Q: What does r2SCAN+U give for AgNiF4 (space group P21/c)?
A: The bulk modulus is 97 GPa.

Task: estimate the r2SCAN+rVV10 result for monoclinic C2H6Br2S (space group No. 14).
Answer: bulk modulus 11 GPa

Q: What does r2SCAN give for tetragonal BaMg2Al2 intermetallic (space group No. 139)?
A: The bulk modulus is 39 GPa.

Task: estimate the r2SCAN+rVV10 result for hexagonal yttrium aluminum antimonide (Y6AlSb2) (space group No. 189).
Answer: bulk modulus 63 GPa